DFT results

formula & space group & functional & remark & result \\
\hline
Cs₂LiVO₄ & Cmc2₁, no. 36 & PBE & doubtful & hole effective mass (harmonic mean over directions) 4.302 m0 \\
Sc₂Ga₂SiO₈ & C2/m, no. 12 & r2SCAN & doubtful & hole effective mass (harmonic mean over directions) 2.700 m0 \\
Na₂Bi₂S₃Te & Cm, no. 8 & PBE & - & hole effective mass (harmonic mean over directions) 0.726 m0; polycrystalline shear modulus in the Voigt-Reuss-Hill approximation 19.38 GPa; Young's modulus (Voigt–Reuss–Hill average) 48.44 GPa; Poisson's ratio (Hill) 0.249; polycrystalline longitudinal elastic wave velocity vl 3.293 km s⁻¹ \\
CsRbCaZnBr₆ & F4̄3m, no. 216 & PBE+D3 & doubtful & hole effective mass (harmonic mean over directions) 1.202 m0 \\